First-principles data

| compound | case | theory | remark | mean Br-Al ICOHP (added Br bonded to 1 Al) [eV] | mean Br-Al bond order ICOBI (added Br bonded to 1 Al) |
|---|---|---|---|---|---|
| initially clean Al(100) after adsorption of 12.6 Br atoms per nm² | 1.27 nm² cell | r2SCAN+rVV10 | a rebuilt layer, which a real surface needn't reach; from a provisional projection | -6.51 | 0.91 |